First-principles data

compound  symmetry  method  result
ThRh₂Si₂  I4/mmm  r2SCAN  unscreened intraband plasma energy 4.12 eV; minimum unscreened plasma energy over polarizations 3.53 eV; lowest plasmon energy 16.58 eV; solar absorptance αs (opaque) 46 %; fraction of daylight transmitted by a 10-nm-thick film 30 %; width of the hyperbolic region 0.00 eV
Ti₂MnPtSb₂  R3m  r2SCAN  unscreened intraband plasma energy 1.69 eV; minimum unscreened plasma energy over polarizations 1.41 eV; lowest plasmon energy 16.20 eV; solar absorptance αs (opaque) 56 %; fraction of daylight transmitted by a 10-nm-thick film 23 %; width of the hyperbolic region 0.00 eV
Pd₂ZnSi  Cmcm  r2SCAN  unscreened intraband plasma energy 4.84 eV; minimum unscreened plasma energy over polarizations 4.31 eV; lowest plasmon energy 15.54 eV; −Re(ε)/Im(ε) at a wavelength of 633 nm 0.09; solar absorptance αs (opaque) 39 %; fraction of daylight transmitted by a 10-nm-thick film 24 %
ZrCu₃Zn  P2₁/m  r2SCAN  unscreened intraband plasma energy 3.85 eV; minimum unscreened plasma energy over polarizations 2.89 eV; lowest plasmon energy 13.79 eV; −Re(ε)/Im(ε) at a wavelength of 633 nm 0.30; solar absorptance αs (opaque) 38 %; fraction of daylight transmitted by a 10-nm-thick film 27 %
SnSbF6  Fm-3m  r2SCAN  unscreened intraband plasma energy 2.84 eV; lowest plasmon energy 1.58 eV; threshold photon energy ħω_ib for interband absorption 2.32 eV; width of the transparency window above the plasmon 0.74 eV; solar absorptance αs (opaque) 62 %; fraction of daylight transmitted by a 10-nm-thick film 92 %
AcAg₄Cd₂  I4/mmm  r2SCAN  unscreened intraband plasma energy 5.04 eV; minimum unscreened plasma energy over polarizations 4.88 eV; lowest plasmon energy 7.22 eV; −Re(ε)/Im(ε) at a wavelength of 633 nm 0.70; solar absorptance αs (opaque) 33 %; fraction of daylight transmitted by a 10-nm-thick film 32 %
Rb₂AcTa₂O₇  I4/mmm  r2SCAN  unscreened intraband plasma energy 2.53 eV; minimum unscreened plasma energy over polarizations 0.05 eV; lowest plasmon energy 1.66 eV; threshold photon energy ħω_ib for interband absorption 0.65 eV; width of the transparency window above the plasmon 3.63 eV; solar absorptance αs (opaque) 74 %
Hf2ZnSb3  P-4m2  r2SCAN  unscreened intraband plasma energy 3.96 eV; minimum unscreened plasma energy over polarizations 2.58 eV; lowest plasmon energy 16.97 eV; solar absorptance αs (opaque) 49 %; fraction of daylight transmitted by a 10-nm-thick film 32 %; width of the hyperbolic region 0.00 eV